DFT results

Within r2SCAN+rVV10, La(Hf) substitutional point defect at the 180° domain wall with (100) wall plane in FE orthorhombic Pca2_1 HfO2 (with the tetragonal pattern kept and the polar layers in register, charge -1, defect at (0.5, 0, 0.5) of the non-polar parent's cell, one defect per 51 Å² of wall) is found to have a minimum La bond length at the lowest-energy domain-wall site of 2.22 Å, a net atomic charge of La from Bader analysis, most stable site at the DW of 2.14 e, a distance from La to its nearest bonded neighbour in the preferred domain of 2.21 Å and a La Bader charge in the more stable domain of 2.14 e.